Compound	Symmetry	Functional	Density [g/cm3]	Energy relative to the most stable decomposition products [meV per atom]	Cohesive energy [eV/atom]
Mg2InPSe2	P63mc	r²SCAN+rVV10	3.76	47	3.59